Calculated properties

compound & system & theory & remark & result \\
\hline
Si$_{0.5}$Ge$_{0.5}$(100)-(2×1):Cl (one Cl per dimer atom) & etch step (*Ge)(*Si)(*SiCl)GeCl + H(g) → (*Ge)(*Si)GeHCl + *SiCl• (H• breaking the Ge-Si dimer bond, from the Ge side), at a site with one Ge that starts bonded to Cl at 2.16, Si at 2.41, Si at 2.47 and Ge at 2.44 Å, whose 2.47 Å bond breaks, 1.22 nm² cell & r2SCAN+rVV10 & its k-points omit Γ, so the gap may be too wide; one random arrangement of the alloy & highest occupied level of the slab (before the step, relative to vacuum) -6.30 eV; lowest unoccupied level of the slab (before the step, relative to vacuum) -4.82 eV \\
an O vacancy holding one H in amorphous In-Sn oxide (In:Sn = 5:1) & mean over sites, Fermi level at the conduction band minimum, against ½O2 and ½H2 & HSE06 & a learned potential made the glass; not checked against measurements; some of its traps are shallow in r2SCAN, and may ionise in a larger cell; at some sites another trap is over 1 eV lower & formation energy (charge -1) 5.07 eV \\
zinc-blende GaAs & complex formed by an interstitial H atom and a Ga antisite on the As site ($\mathrm{H_{i}}$–$\mathrm{Ga_{As}}$), charge 0, spin 1/2, about Cs symmetry, nucleus: As with 4 Ga at 2.44 to 2.46 Å, 4.11 Å from the atom with the most spin, mean of 2 alike & HSE06 & the isotropic part lacks core polarization; in a test radical the isotropic part was over 25% off the all-electron value & principal ⁷⁵As hyperfine value (smallest in size) 8.46 MHz; principal ⁷⁵As hyperfine value (middle in size) 11.5 MHz; principal ⁷⁵As hyperfine value (largest in size) 54.5 MHz \\
reaction Rh(MeCp)(chd)* + O* → Rh(cyclo[CH2CHCHCHCHCH])(MeCp)* + OH* on Rh(111) & chd: 1,3-cyclohexadiene & harmonic transition-state theory on optB88-vdW//rev-vdW-DF2 & the same calculation in rev-vdW-DF2 missed its lab check on barriers; an adsorbate's ring lies on the surface, and has nearly left its metal & log10 of the backward rate constant in s⁻¹ (300 °C, per site at unit coverages) -13.4 \\